compound  symmetry  system  theory  remark  result
orthorhombic ordered Ge₀.₂₅Sn₀.₇₅  Cmme, orthorhombic  -  MACE-MPA-0 (machine-learned potential)  -  formation enthalpy 0.1 eV per atom
hexagonal CCsFO₃Pb  P-6m2, hexagonal  +1.5% isotropic strain within the (0001) plane  PBEsol+SOC  -  lowest zone-centre optic mode frequency (negative when imaginary) -53.03 cm^-1
2H-BaNiO₃  P6₃/mmc, hexagonal  ε_biax = +1.5% in the (10-10) plane, all other strains zero  vdW-DF-C09  -  E_strained − E_unstrained 4.859 meV atom⁻¹; average in-plane normal stress (+ tensile, − compressive) 3.862 GPa
monoclinic Ag₂S₃SeTl₂  C2, monoclinic  -  AK13  doubtful: the gap is so narrow that the bands may be inverted  electron effective mass m* 0.07 m0
orthorhombic Li₃Na₃Po₂Te  Imm2, orthorhombic  -  r²SCAN  -  electron effective mass m* 0.20 m0
tetragonal C₂NbSiTa₂  I4mm, tetragonal  -  vdW-DF3-opt2  -  average DOS within approximately ±0.2 eV of the Fermi level 0.283 states/eV per atom
LaSc2Ga2  I4/mmm  -  SG4  -  average DOS within approximately ±0.2 eV of the Fermi level 0.845 states/eV per atom
hexagonal CaPt₅  P6/mmm, hexagonal  lattice fixed to that of CePt₅  r²SCAN  -  average DOS within approximately ±0.2 eV of the Fermi level 0.578 states/eV per atom